First-principles data

We ran SCAN on a vanadium atom occupying a tungsten lattice site in 2H-WTe₂ (1 out of 8) and found that its net μ_spin per cell is 0.960 Bohr magnetons and its highest spin moment of any atom is 1.019 Bohr magnetons.